orthorhombic WRuAl [#63]
functional: DFT-r2SCAN
W 5d orbital occupancy per atom: 4.9
tungsten 5d band centre (filled states only, Fermi level at zero): -3.08 eV
Ru 4d orbital occupancy per atom: 7.5
ruthenium 4d band centre (filled states only, Fermi level at zero): -2.63 eV
Al 3p orbital occupancy per atom: 2.1
aluminum 3p band centre (filled states only, Fermi level at zero): -3.83 eV

monoclinic Cd2VO3(PO4) [#8]
functional: DFT-r2SCAN
Cd 4d orbital occupancy per atom: 9.9
centroid of the occupied Cd 4d PDOS (E_VBM = 0): -6.08 eV
V 3d orbital occupancy per atom: 2.9
centroid of the occupied V 3d PDOS (E_VBM = 0): -3.35 eV
P 3p orbital occupancy per atom: 1.0
centroid of the occupied P 3p PDOS (E_VBM = 0): -4.98 eV